| Crystal | Space group | System | Functional | Remark | Result |
|---|---|---|---|---|---|
| AgAuIn4 | Ama2 | - | HSE06 | doubtful: it includes the strain energy of another functional's geometry | E_f -0.07 eV per atom |
| WCo7 | Fm-3m | under biaxial strain of -1% in the (001) plane | HSE06 | - | magnetic moment 1.58 μB/atom |
| LaZnAg3Si2 | Amm2 | - | SevenNet-l3i5 (machine-learned potential) | - | cell volume per atom 19.0 Å³ per atom |
| TaNb2VN4 | Pmm2 | P = 6 GPa | PET-MAD-S 1.6 (machine-learned potential) | - | frequency of the lowest Γ-point optical mode (negative values denote imaginary frequencies) 177.4 1/cm |
| CoPt3Ni2Ti3 | Imm2 | - | PBEsol+DMFT | - | long-time d-shell moment in the paramagnet (maximum over sites) 0.244 Bohr magnetons; highest instantaneous on-site magnetic moment of the d electrons 1.642 Bohr magnetons; mass enhancement m*/m 1.275 |
| C12H12S4 | P2_1/c | - | DD-RSH-CAM | - | calculated direct band gap 3.432 eV |
| TiCr5Ga2 | P-4m2 | +3% uniaxial strain along [100] | optB88-vdW | - | density of states N(E) averaged over approximately EF ± 0.2 eV 0.813 states/eV per atom |
| I-Cu2WS4 | - | - | r²SCAN+rVV10 | - | E_f -0.58 eV per atom |